NpUBaS6 in P-31c
functional: r²SCAN+rVV10
net magnetization: 0.00 μB/atom

VBaSe3 in Cmc21
functional: r²SCAN+rVV10
net magnetization: 0.20 μB/atom

TaFeB2 in Pnma
functional: DFT-r2SCAN
net magnetization: 0.00 μB/atom

Cr3AmB4O12 in C2
functional: r²SCAN+U
net magnetization: 0.75 μB/atom

Zr2CeK3Se6 in C2/m
functional: r²SCAN+rVV10
net magnetization: 0.00 μB/atom

Cr2YSi2C in P4/mmm
functional: DFT-r2SCAN
net magnetization: 0.00 μB/atom

PuAlAcO6 in P312
functional: r²SCAN+U
net magnetization: 0.22 μB/atom

Rb2NaEuBr6 in Fm-3m
functional: r²SCAN+rVV10
net magnetization: 0.00 μB/atom